First-principles data

r²SCAN+U, scaled to measurement predicts that ordered Mg0.75Zn0.25O (#139) has a Mn²⁺ emission energy (r2SCAN+U) of 1.68 eV.